With r²SCAN, we obtain for substitutional Si (Si_Zr) in Zr (zirconium) [#194] (remark: not checked against measurements) a solution energy (against bulk Si) of -0.95 eV.
With rev-vdW-DF2 on r2SCAN+rVV10 geometries, we obtain for the reaction Si-N + H2 → Si-H + H-N of one molecule with one Si-N bond in amorphous SiBCN containing 8 atomic percent hydrogen (modeled as Si28B24N54C8H10) (at one 1.9 Å bond picked for a low product, with the attacked Si bonded to 3 N and 1 C, and the leaving N to 1 B and 2 Si at angles of 103° and 154° to the bond) (remark: barely checked against measurements; the glass is a bond-switching model; other bonds change too; this glass's gap and easiest reactions may be those of defects; probably about 0.2 eV too low, to judge by coupled cluster on molecules) a transition-state energy (relative to the free gas and the empty glass) of 1.56 eV and an activation barrier (from the molecule's lowest state beside the bond) of 0.09 eV.
With LAK + Landauer transport, we obtain for CsCl-type RuSi(110) on both sides of 7 atomic planes of Ta-terminated rock-salt TaN(111) (layers named in order from the bottom, domain matching 8:11:8 in surface cells, strain within 3.6%, close-packed rows offset in azimuth by 8° then 8° relative to the preceding layer) (remark: the same calculation in r2SCAN missed its lab check on sharp joins of pure metals; an idealized interface) a specific resistance of 6.55 fΩ m², a mean electron reflection probability of 72.3 % and a Landauer conductance per area of 0.1104 ×10¹⁵ S/m².
With HSE06-D3(BJ)//r2SCAN+rVV10, we obtain for the etch reaction ZnF2(s) + H2(g) → ZnHF(g) + HF(g) of bulk solid ZnF2 [P42/mnm] (remark: only r2SCAN+rVV10 has a lab check's verdict) an overall reaction energy per atom removed of 2.73 eV.
Calculations on the reaction O-Hf(C5H5)(NMe2)2* + H2O → O-Hf(C5H5)(NMe2)(OH)* + HNMe2 (co-reactant's ligand exchange; following O-H* + HfCp(NMe2)3 → O-Hf(C5H5)(NMe2)2* + HNMe2; the grafted Hf is bonded to one O and one OH of the surface) on hydroxyl-covered (0001) face of hexagonal La2O3 with an areal density of 10.0 OH nm⁻² (1.20 nm² simulation cell) with r2SCAN+rVV10 (remark: not checked against measurements; includes a rearrangement after desorption; other bonds change too) yield a desorption energy of the gaseous product of -0.71 eV.
Calculations on the gas-phase dissociation SeOCl2⁻ → SeCl2⁻ + O with ωB97M-V//ωB97X-D3(BJ) (remark: not checked against measurements) yield a dissociation energy at 0 K of 3.99 eV.
With PBEsol ΔSCF on r2SCAN+rVV10 geometries, we obtain for a C atom (bonded to H, N and C, and to W of the surface; one of 2 alike) of intact adsorbed 1,3-dimethylimidazol-2-ylidene on bare W(110) slab (surface concentration Γ = 0.88 nm⁻²) (remark: not checked against measurements) a core-level C 1s binding-energy shift (relative to C bonded to H, C and N in gaseous IMe, after adding the adsorbate-free surface's work function) of -0.70 eV.
With ωB97M-V//ωB97X-D3(BJ), we obtain for gaseous CoCp(C2H4) (name: (cyclopentadienyl)(ethylene)cobalt) (remark: not checked against measurements) a vertical ionization energy of 7.35 eV, an adiabatic ionization energy of 6.72 eV, an adiabatic electron affinity of 0.50 eV and an anion vertical detachment energy of 0.57 eV.
Calculations on the gas-phase reaction RuCpEt(CO)2 → RuCpEt(CO) + CO with a collision-limit estimate on PBE0-D3(BJ) (remark: not checked against measurements) yield a log10 of an upper bound on the high-pressure rate constant in s⁻¹ (200 °C) of 0.2, a log10 of an upper bound on the high-pressure rate constant in s⁻¹ (300 °C) of 3.3 and a log10 of an upper bound on the high-pressure rate constant in s⁻¹ (400 °C) of 5.4.
With DD-r2SCAN, we obtain for Cd on the Si site (Cd_Si) in beta-silicon nitride (minimum-energy configuration at every charge state) (remark: the supercell may bias an open shell's anisotropy; not checked against measurements) a lowest principal value of the elastic dipole (positive if it expands the crystal) (charge -1, Fermi level at the valence band top) of 19.6 eV, a middle principal value of the elastic dipole (positive if it expands the crystal) (charge -1, Fermi level at the valence band top) of 27.1 eV and a highest principal value of the elastic dipole (positive if it expands the crystal) (charge -1, Fermi level at the valence band top) of 31.6 eV.
With HISS, we obtain for missing oxygen atom in amorphous Ga-Zn oxide with an Ga-to-Zn atomic ratio of 1:2 (model 3 (156 atoms/cell)) (remark: a learned potential made the glass; not checked against measurements; corrected for the glass's own relaxation) a long-range migration barrier from the deepest site (charge +2) of 1.25 eV.
Calculations on the reaction Ru(EtCp)2 → C14H17Ru* + H* (by C-H scission; Ru(EtCp)2 = bis(ethylcyclopentadienyl)ruthenium) on Mo(110) (clean surface) (1.12 nm² periodic slab model) with r2SCAN+rVV10 (remark: crowded by its periodic images) yield a C-H distance at the transition state (a bond that the reaction breaks) of 1.41 Å, a lower bound on the transition state's imaginary frequency of 655 cm-1 and a zero-point correction to the transition-state energy (relative to the separated reactants) of -0.38 eV.
With transition-state theory with Eckart tunneling on r2SCAN-D4//ωB97X-D3(BJ), we obtain for the gas-phase reaction MoOF4 + cyclo[NHSiH2NHSiH2] → MoO(NHSiH2NHSiH2F)F3 (second reactant: a molecular model of a silazane ring of two Si; surface modeled: silicon nitride) (remark: not checked against measurements; a structure keeps a stray imaginary mode; overstated, as the saddle lies below the reactants) a log10 of the rate constant in cm³ molecule⁻¹ s⁻¹ (100 °C, high-pressure limit) of -10.7, a log10 of the rate constant in cm³ molecule⁻¹ s⁻¹ (200 °C, high-pressure limit) of -11.6, a log10 of the rate constant in cm³ molecule⁻¹ s⁻¹ (300 °C, high-pressure limit) of -12.2 and a log10 of the rate constant in cm³ molecule⁻¹ s⁻¹ (400 °C, high-pressure limit) of -12.6.
Calculations on Ge–N bond breaking by HF2⁻(aq) in the Ge(OH)3-NHGe(OH)3 cluster model of an oxidized Ge nitride surface (explicit solvation by 3 further H2O, 1 mol dm⁻³ etchant, by an associative mechanism) with PBE0-D3(BJ)/SMD//B3LYP-D4 (remark: this method missed its lab check; the change with temperature is unreliable) yield a log10 of the Eyring rate per bond in s⁻¹ (80 °C, 1 mol/L of etchant) of 7.9.
Calculations on MoO2Cl2 adsorbed on a full inhibitor layer of (dimethylamino)trimethylsilane (bound by SiMe3(NMe2) + H* → SiC3H9* + C2H7N; 2.5 per nm²) on amorphous HfO2 with 6.7 OH/nm² (1.19 nm² supercell, gas pressure 10 Pa) with transition-state theory on rev-vdW-DF2//r2SCAN+rVV10 (remark: not checked against measurements; one patch of a glass that a learned potential made; with estimated vibrations) yield a log10 of the equilibrium fractional coverage by the intact molecule, ignoring reactions (400 °C) of -7.8.
With r²SCAN, we obtain for the Y–H complex (Y_Zr–H_i) in HfZrO4 (HZO) [#7] (polar orthorhombic phase, Hf and Zr in alternate (001) planes, charge 0, C1 symmetry, local vibrational mode: the highest of 3, mainly a stretch of O-H) an anharmonic fundamental wavenumber (along this mode alone) of 3388 cm-1, an anharmonic first-overtone wavenumber of 6578 cm-1, an anharmonic fundamental wavenumber (with D in place of H) of 2502 cm-1, an anharmonic H/D wavenumber ratio of 1.354 and an anharmonic change of the wavenumber (from the harmonic one) of -5.2 %.